Simulation summary

Formula	Symmetry	Theory	Lowest optical phonon frequency at Γ (imaginary shown as negative) [cm^-1]
Zr2PdLi3Al2	P3m1	MACE-MPA-0 (machine-learned potential)	73.36